r2SCAN+rVV10 gives a surface Ru atom (bonded to 6 Al and 4 Ru, and to Cl of the adsorbate; level with the adsorbate-free surface's top heavy atom; one of 3 alike) beside reacted SiCl4 (split into Cl2Si (on Ru) and 2 × Cl (on Al and Ru)) on clean (110) surface of RuAl (coverage 1.00 per nm²) (remark: other products may be lower) a distance from Ru to its nearest bonded Al neighbour of 2.52 angstrom, a largest bond length d(Ru–Al) of 2.65 angstrom, a d_min(Ru–Ru) of 2.92 angstrom, a longest Ru–Ru bond of 3.03 angstrom and a Ru(surface)-Cl(adsorbate) bond distance of 2.47 angstrom.